Simulation summary

gas-phase reaction SeH(NH2) → SeH + NH2; a collision-limit estimate on ωB97M-V//PBE0-D3(BJ) (remark: not checked against measurements); log₁₀ of the upper-bound high-pressure-limit rate coefficient in s⁻¹ at 200 °C: -8.4; log₁₀ of the upper-bound high-pressure-limit rate coefficient in s⁻¹ at 300 °C: -3.9; log₁₀ of the upper-bound high-pressure-limit rate coefficient in s⁻¹ at 400 °C: -0.8
the gas-phase reaction TaMe5 → TaMe4 + Me; a collision-limit estimate on CCSD(T)//PBE0-D3(BJ) (remark: not checked against measurements); log₁₀ of the upper-bound high-pressure-limit rate coefficient in s⁻¹ at 200 °C: -6.7; log₁₀ of the upper-bound high-pressure-limit rate coefficient in s⁻¹ at 300 °C: -2.2; log₁₀ of the upper-bound high-pressure-limit rate coefficient in s⁻¹ at 400 °C: 1.0
gas-phase reaction Fe(C6H6)(chd) → Fe(C6H6) + chd, chd: 1,3-cyclohexadiene; a collision-limit estimate on PBE0-D3(BJ) (remark: not checked against measurements; the functionals disagree widely); log₁₀ of the upper-bound high-pressure-limit rate coefficient in s⁻¹ at 200 °C: -2.9; log₁₀ of the upper-bound high-pressure-limit rate coefficient in s⁻¹ at 300 °C: 1.1; log₁₀ of the upper-bound high-pressure-limit rate coefficient in s⁻¹ at 400 °C: 3.9
the gas-phase reaction PtF2 → PtF + F; a collision-limit estimate on ωB97M(2)//PBE0-D3(BJ) (remark: not checked against measurements; spin-orbit coupling is treated only roughly); log₁₀ of the upper-bound high-pressure-limit rate coefficient in s⁻¹ at 200 °C: -29.4; log₁₀ of the upper-bound high-pressure-limit rate coefficient in s⁻¹ at 300 °C: -21.3; log₁₀ of the upper-bound high-pressure-limit rate coefficient in s⁻¹ at 400 °C: -15.6
gas-phase reaction W(OMe)5 → W(OMe)4 + OMe; a collision-limit estimate on r2SCAN-D4//PBE0-D3(BJ) (remark: not checked against measurements); log₁₀ of the upper-bound high-pressure-limit rate coefficient in s⁻¹ at 200 °C: -15.4; log₁₀ of the upper-bound high-pressure-limit rate coefficient in s⁻¹ at 300 °C: -9.5; log₁₀ of the upper-bound high-pressure-limit rate coefficient in s⁻¹ at 400 °C: -5.4
gas-phase reaction ReCp(CO)2(py) → ReCp(CO)(py) + CO, py: pyridine; a collision-limit estimate on ωB97M(2)//PBE0-D3(BJ) (remark: not checked against measurements; a ground state's spin is unsure); log₁₀ of the upper-bound high-pressure-limit rate coefficient in s⁻¹ at 200 °C: -12.1; log₁₀ of the upper-bound high-pressure-limit rate coefficient in s⁻¹ at 300 °C: -6.8; log₁₀ of the upper-bound high-pressure-limit rate coefficient in s⁻¹ at 400 °C: -3.1
gas-phase reaction LaCl2Br → LaCl2 + Br; a collision-limit estimate on r2SCAN-D4//PBE0-D3(BJ) (remark: not checked against measurements); log₁₀ of the upper-bound high-pressure-limit rate coefficient in s⁻¹ at 200 °C: -34.0; log₁₀ of the upper-bound high-pressure-limit rate coefficient in s⁻¹ at 300 °C: -25.2; log₁₀ of the upper-bound high-pressure-limit rate coefficient in s⁻¹ at 400 °C: -19.0
gas-phase reaction InMe2(NEt2) → InMe(NEt2) + Me; a collision-limit estimate on PBE0-D3(BJ) (remark: not checked against measurements); log₁₀ of the upper-bound high-pressure-limit rate coefficient in s⁻¹ at 200 °C: -9.9; log₁₀ of the upper-bound high-pressure-limit rate coefficient in s⁻¹ at 300 °C: -5.0; log₁₀ of the upper-bound high-pressure-limit rate coefficient in s⁻¹ at 400 °C: -1.5
the gas-phase reaction SiMe3(OSiH3) → SiMe2(OSiH3) + Me; a collision-limit estimate on CCSD(T)//PBE0-D3(BJ) (remark: not checked against measurements); log₁₀ of the upper-bound high-pressure-limit rate coefficient in s⁻¹ at 200 °C: -24.3; log₁₀ of the upper-bound high-pressure-limit rate coefficient in s⁻¹ at 300 °C: -16.8; log₁₀ of the upper-bound high-pressure-limit rate coefficient in s⁻¹ at 400 °C: -11.5
gas-phase reaction TeCl(OtBu) → TeCl + OtBu; a collision-limit estimate on CCSD(T)//PBE0-D3(BJ) (remark: not checked against measurements; spin-orbit coupling is treated only roughly); log₁₀ of the upper-bound high-pressure-limit rate coefficient in s⁻¹ at 200 °C: -7.4; log₁₀ of the upper-bound high-pressure-limit rate coefficient in s⁻¹ at 300 °C: -2.9; log₁₀ of the upper-bound high-pressure-limit rate coefficient in s⁻¹ at 400 °C: 0.3
gas-phase reaction [InI]2 → 2 InI; a collision-limit estimate on ωB97M-V//PBE0-D3(BJ) (remark: not checked against measurements); log₁₀ of the upper-bound high-pressure-limit rate coefficient in s⁻¹ at 200 °C: 7.6; log₁₀ of the upper-bound high-pressure-limit rate coefficient in s⁻¹ at 300 °C: 9.2; log₁₀ of the upper-bound high-pressure-limit rate coefficient in s⁻¹ at 400 °C: 10.3
gas-phase reaction CoCp(CO)(NCMe) → CoCp(CO) + MeCN, NCMe: acetonitrile; a collision-limit estimate on ωB97M(2)//PBE0-D3(BJ) (remark: not checked against measurements; far from the other functionals; a ground state's spin is unsure); log₁₀ of the upper-bound high-pressure-limit rate coefficient in s⁻¹ at 200 °C: -2.3; log₁₀ of the upper-bound high-pressure-limit rate coefficient in s⁻¹ at 300 °C: 1.2; log₁₀ of the upper-bound high-pressure-limit rate coefficient in s⁻¹ at 400 °C: 3.7